Calculations on Zn on the Si site in sinoite (disilicon dinitride oxide) (-1 charge state, S = 1/2, symmetry close to C1) with HSE06 hybrid DFT yield a net spin on all the N atoms of 0.93 electrons, a net spin on all the O atoms of 0.05 electrons, a net spin on all the Si atoms of 0.01 electrons and a net spin on all the Zn atoms of 0.02 electrons.